Computed values

orthorhombic CrNiCuS4 in #23 was studied in r²SCAN (remark: doubtful: it includes the strain energy of another functional's geometry), where its E_mix (ref. Cu2CrS4 and Ni2CrS4, both I-42m) equals 7.208 meV/atom.